First-principles data

compound & space group & system & functional & E$_g$ (RPBE) [eV] \\
\hline
NiHg & Pm$\bar{3}$m & compare: mixture & RPBE & 0.00 \\